Computed values

When gaseous MoO2(NMe2)⁻ (anion of: (dimethylamido)dioxomolybdenum) is calculated with ωB97M-V//ωB97X-D3(BJ), the ground-state spin multiplicity is 1.